First-principles data

r2SCAN+D3(BJ)-ATM run on Y6Ge3Se2S in C2/m, under biaxial strain of +1.5% in the (001) plane finished: calculated band gap Eg = 0.00 eV
DFT (PBEsol) run on InCuNi in F-43m finished: lowest Γ-point phonon frequency excluding acoustic modes (imaginary reported as negative) = 146.3 cm⁻¹, λ = 0.363, electron mean free path (EMFP) at 300 K = 10.53 nm